Calculated properties

Compound	Symmetry	System	Functional	Remark	Computed energy band gap [eV]
Ag6AsO8Sb	P23	-	r2SCAN meta-GGA	doubtful	0.0
AsFr4PZn	R3m	-	r2SCAN meta-GGA	-	0.6
Hg2S3Te3Zn4	P3m1	-	LDA+U+SOC	-	0.1
Cs3S2Se2Ta	Fmm2	ε_biax = -2% in the (001) plane	DFT-LDA	-	2.4